r2SCAN+rVV10 predicts that OH on the fluorinated hexagonal La₂O₃(0001) surface (F coverage 15.0 per nm²) (undissociated, 0.83 molecules/nm²) (remark: one of several forms of this termination; the surface is metastable, as it has a lower form; a bond of the surface opens) has a sum of the net atomic Bader charges over the adsorbate of -0.72 e, an E_vac(after adsorption) − E_vac(before adsorption) of -0.36 eV and an absolute value of the Hirshfeld magnetic moment on the adsorbate of 0.00 Bohr magnetons.
rev-vdW-DF2 predicts that CH3OH adsorbed on Ru(10-15) precovered with 1.8 acac per nm² (1.69 nm² cell, acac: acetylacetonate) has a Bader net charge Q_ads of 0.07 e, a work function shift upon adsorption of 0.04 eV and a highest-frequency harmonic mode of the adsorbate of 3271 cm^-1.
rev-vdW-DF2 predicts that atomic F adsorbed on Ru/Si-terminated CsCl-type RuSi(110) precovered with 15.4 F per nm² (lateral cell area: 0.97 nm²) (remark: the surface itself rearranges; the layer rearranges into a lower form than its reference; an adsorbed state may be short-lived; the layer has a lower arrangement that the search missed; the search may have missed a lower arrangement of the layer; may include a further rebuilding of the surface; the layer is metastable) has a Bader net charge Q_ads of -0.84 e, a work function shift upon adsorption of 0.03 eV and a highest-frequency harmonic mode of the adsorbate of 551 cm^-1.
rev-vdW-DF2 predicts that SiH₃N(CH₃)₂ adsorbed on the Si-terminated Mo₃Si(110) surface pre-covered by 14.8 F nm⁻² (lateral cell area: 1.35 nm²) (remark: the surface itself rearranges; the layer rearranges into a lower form than its reference; an adsorbed state may be short-lived; it may split as it lands; may include a further rebuilding of the surface) has a Bader net charge Q_ads of 0.33 e, a work function shift upon adsorption of -1.00 eV and a highest-frequency harmonic mode of the adsorbate of 3050 cm^-1.